{"compound": "bare TiN(100) versus amorphous SiO2 with 4.1 OH per nm²", "system": "initial uptake of MoOCl4 after the inhibitor butylphosphonic acid (100 Pa; a full layer wherever it stays), precursor at 10 Pa", "method": "transition-state theory on r2SCAN+rVV10 (no better than guessing on published processes)", "remark": "this method missed its lab check on sticking probabilities; first steps on ideal surfaces, not a film's selectivity; one patch of a glass that a learned potential made; the slab has a lower form; this approach missed its lab check on selectivity; uptake on SiO2 is rough; uptake on TiN(100) is rough", "log10 of the uptake rate ratio, TiN(100) versus SiO2, 400 °C": -34.7, "log10 of the uptake rate ratio, TiN(100) versus SiO2, 550 °C": -28.7}